r2SCAN gives monoclinic Ba2V3O9 (P2_1) (+1% biaxial strain parallel to (001)) a net magnetization of 0.07 μB per atom. HSE12 gives tetragonal WFe3Si2 (P4/mmm) (remark: without LO-TO splitting) a highest Γ-point phonon frequency of 475 cm-1. PBEsol predicts that MgGaAlSeSTe2 (P1) (+1% biaxial strain in the (010) plane) has a minimum optical phonon frequency ω_min at the Γ point (imaginary modes negative) of 63.20 cm-1, an average ε∞ of 7.075 and a long-wavelength index of refraction (isotropic average) of 2.660. r2SCAN predicts that trigonal Na3In3SeS5 (P31m) (external pressure of 2 GPa) has a volume per atom of 20.9 Å³ per atom. rVV10 predicts that trigonal Pt3S2Se2Te2 (P3m1) has a minimum optical phonon frequency ω_min at the Γ point (imaginary modes negative) of 28.01 cm-1. HSE12 gives K2AlH5 (P4/mmm) a volume per atom of 15.4 Å³ per atom. r2SCAN predicts that Sr2HfPtO6 (C2/m) has an ε(0) of 18.2. r2SCAN gives Cs3RbSr2Ca2As4 (Fmm2) a mh* (harmonic average over directions) of 0.985 mₑ, a maximum zone-centre vibrational frequency of the computational cell of 203.8 cm-1 and an E_mix (ref. Rb2SrCaAs2 and Cs2SrCaAs2, both P-4m2) of 1.731 meV per atom.